Simulation summary

We ran r²SCAN on the (10-10) Tl2ZrF6 surface in P-3m1, No. 164 (15.8 Å film) and found that its EA is 1.84 eV. We ran LDA on the (010) La2ScInO6 surface in P2_1/c, No. 14 (11.3 Å film) and found that its EA is 3.15 eV.